First-principles data

La₂Rh₃Hg intermetallic (R3̄m)
functional: PET-MAD-S 1.6 (machine-learned potential)
Hill shear modulus: 40.21 GPa
Young's modulus (Voigt–Reuss–Hill average): 108.0 GPa
second-order elastic constant C11: 176.0 GPa
second-order elastic constant C12: 58.32 GPa
second-order elastic constant C13: 93.65 GPa
second-order elastic constant C33: 198.1 GPa